Calculated properties

| Compound | Symmetry | System | Method | Remark | Result |
|---|---|---|---|---|---|
| amorphous indium zinc oxide with an atomic In:Zn ratio of 2:1 | - | O atom (neighbours Zn at 2.08 Å (which has 5 O), In at 2.15 Å (6 O), In at 2.20 Å (5 O), In at 2.40 Å (5 O), In at 2.42 Å (6 O)), defect-free, quenched sample 5, 1 eV broadening, energy scale calibrated to ZnO's measured peak | LAK with a full core hole on r²SCAN geometries | such values missed their lab check; a learned potential made the glass | oxygen K-edge photoabsorption onset (defined by σ reaching 0.25 Mb) 531.60 eV; intensity-weighted mean energy of the O K-edge absorption (528–548 eV) 538.06 eV; O K-edge XAS peak position (1st of 4 peaks) 533.1 eV; O K-edge photoabsorption peak location (no. 2 of 4) 534.7 eV; energy position of peak 3 of 4 in the O K-edge absorption spectrum 538.9 eV; energy position of peak 4 of 4 in the O K-edge X-ray absorption near-edge structure 547.0 eV |
| AlHF/Ni₂Al₃(10-11) (Al-terminated) | - | - | rev-vdW-DF2 | - | net charge of the adsorbed species by Bader analysis -0.60 e; work function change upon adsorption at one adsorbate per 1.21 nm² 0.78 eV; top harmonic vibrational frequency of the adsorbed species 1434 cm-1 |
| N dopant on the O site at the 180° (010) domain wall in orthorhombic Pca2_1 Hf₀.₅Zr₀.₅O₂ | - | with the tetragonal pattern kept and the polar layers in register, cations ordered in planes that alternate along c, at -1% biaxial strain across the polar axis, charge -1, defect at (0.25, 0.75, 0.25) of the non-polar parent's cell, 3-fold O site, one defect per 53 Å² of wall | PBEsol on r²SCAN+rVV10 geometries | not checked against measurements; uncorrected for its images' field, which can attract the wall | magnitude of the defect energy difference between the two domains 0.032 eV |
| amorphous indium zinc oxide with an atomic In:Zn ratio of 1:3 | - | O atom (of a hydroxyl; neighbours Zn at 1.97 Å (which has 4 O), Zn at 2.07 Å (4 O), In at 2.27 Å (5 O); H at 0.969 Å; 0.97 Å from the defect) at interstitial H (charge +1; as a hydroxyl; nearest metals Zn at 2.4 Å, Zn at 2.5 Å, Zn at 2.7 Å, In at 2.8 Å and Zn at 3.0 Å) | HSE06 ΔSCF on r²SCAN geometries | a learned potential made the glass; without the cell's charged background, about 0.2 eV higher per unit of positive charge | O 1s BE shift vs. mean O BE of the defect-free film 2.64 eV |
| aqueous oxidation of the Si-Si bond of Si(OH)-Si at a corner of a ten-atom cage cut from silicon and capped with H, as on a (111) face (a cluster model of silicon) by H2SO5 | - | 3 further explicit waters, etchant at 1 mol/L, its parts already together, multistep oxidation | PBE0-D3(BJ)/SMD//B3LYP-D4 | this method missed its lab check | ΔG‡(25 °C, largest rise from reactants or any earlier minimum) 83.1 kJ/mol; log10 of the Eyring rate constant per bond (s⁻¹) at 25 °C and 1 M preassociated etchant -1.8 |
| SiCl₃F on the Si/Ti-terminated (0001) surface of Ti₅Si₃ | - | - | optB88-vdW//rev-vdW-DF2 | the same calculation in rev-vdW-DF2 missed its lab check; the program warned about an electronic state | adsorption energy ΔE_ads (exothermic negative) -2.37 eV; E_f (vs. HF(g), SiH₄(g), HCl(g), H₂(g)) -6.13 eV |
| interstitial H near the HfO₂–InAs(001) interface (In-terminated InAs) | - | 1.3 Å into the InAs from interface 1, the upper cation-terminated (001) face of InAs against HfO2, bonded to 1 O at charge +1, bonded to 1 O at charge -1, Fermi level at the VBM of InAs, against H2 molecules | HSE06 | one site in one model; not checked against measurements | formation energy of the defect with charge q = 0 1.27 eV |
| orthorhombic HfO₂ | Pca2₁ | F_O-Sc_Hf, charge -1, spin 1/2, on the O site with 3 Hf at a mean 2.10 Å, about C1 symmetry, nucleus: Hf with 7 O at 2.04 to 2.26 Å, 5.93 Å from the atom with the most spin | r²SCAN on HSE06 geometries | this charge is never the stable one; the electron may be partly the host's own | N↑ − N↓ in the atom's Voronoi cell 0.004 electrons |
| ScN | Fm-3m | in shear on (110) along [1-10], other stresses relaxed | r²SCAN | past the first instability in r2SCAN | relative change in shear-plane spacing at 7% shear strain 0.5 %; relative change in shear-plane spacing at 10.5% shear strain 1.2 %; relative change in shear-plane spacing at 14% shear strain 2.1 %; relative change in shear-plane spacing at 17.5% shear strain 3.2 %; relative change in shear-plane spacing at 21% shear strain 4.5 %; relative change in shear-plane spacing at 24.5% shear strain 5.9 % |
| intermediate in the aqueous oxidation of the Si-Si bond of SiH-Si at a corner of a ten-atom cage cut from silicon and capped with H, as on a (111) face (a cluster model of silicon) by H2O2 with NH3 | - | 3 further explicit waters, etchant at 1 mol/L, its parts already together, multistep oxidation; at this point: with the bond whole | B3LYP-D4/C-PCM | - | Si–Si distance to the leaving group 2.367 Å |
| Si₀.₅Ge₀.₅(100)(2×1) with one Cl per dimer atom | - | etch step Cl2(g) → Cl (held as an anion, near the surface but with no covalent bond to it) + Cl (on the site's own Ge and its neighbour Si), with the surface's Ge-Si (the named bond) parted (the first reaction of Cl2 near the Ge-Si dimer bond of (*Si)2(*SiCl)GeCl), near the site: one Si atom starts bonded to Cl at 2.04, Ge at 2.38, Ge at 2.39, Ge at 2.46 Å, 1.22 nm² cell | HSE06-D3(BJ)//r²SCAN+rVV10 | r2SCAN+rVV10 missed its lab check on barriers; another bond may react more easily; one random arrangement of the alloy | forward activation barrier starting from the adsorbed reactant 0.69 eV; transition-state energy relative to the separated reactants 0.48 eV; activation energy of the reverse reaction 0.50 eV; overall activation barrier (maximum energy increase from any state to a subsequent one) 0.69 eV |
| amorphous indium zinc oxide with an atomic In:Zn ratio of 5:1 | - | In atom (bonded to 6 O at 2.09 to 2.35 Å), defect-free, quenched sample 3 | LAK on r²SCAN geometries | such values missed their lab check, which had only other elements; a learned potential made the glass | C_Q(¹¹⁵In) 191 MHz |
| polar orthorhombic (Pca21) Hf0.5Zr0.5O2 with Ho on 6.25% of the cation sites and compensating vacancies on 1.56% of the O sites | - | stress-free, one quasi-random Hf15Zr15Ho2O63 cell, uniform polarization reversal with the polar and spacer layers swapping roles | r²SCAN+rVV10 | 4f levels left out | volume per cation site at the transition state 33.84 Å3; theoretical energy gap (at the transition state) 4.09 eV |
| 4H-SiC | - | C_Si-O_C, 4H polytype, charge +1, spin 1/2, on the hexagonal site of C and the quasi-cubic site of Si, about Cs symmetry, nucleus: Si with 4 C at 1.88 to 1.91 Å, 2.68 Å from the atom with the most spin | r²SCAN on HSE06 geometries | the isotropic part lacks core polarization | isotropic hyperfine constant a(²⁹Si) -61.2 MHz; anisotropic ²⁹Si hyperfine constant b (A∥ = a + 2b) -4.27 MHz |
| HCN(ads) → CH(ads) + N(ads) on NbSi₂(10-12) (Si termination, Cl precoverage 3.9 nm⁻²) | - | 1.53 nm² cell | harmonic transition-state theory on rev-vdW-DF2 | this method missed its lab check on clean surfaces' barriers; the barrier may be far too high, as the path may not begin at the reactant's lowest pose; any barrier to entering the layer is left out | common logarithm of the reaction probability per surface collision from the gas phase at 300 °C, layer blocking not included 0.0 |
| amorphous In-Ga oxide (In:Ga = 1:5) | - | Ga atom (bonded to 5 O; 3.38 Å from the defect) at an O vacancy holding one H (charge -1; as H on metal; the missing O was bonded to 1 In and 2 Ga; nearest metals Ga at 1.4 Å, Ga at 1.6 Å, In at 2.4 Å, Ga at 2.8 Å and Ga at 3.4 Å) | LAK on r²SCAN geometries | such values missed their lab check; a learned potential made the glass; metals trap two of the electrons, and in HSE06 such forms are almost never as stable as charge +1 | quadrupole interaction constant C_Q of the ⁷¹Ga nucleus -16.6 MHz |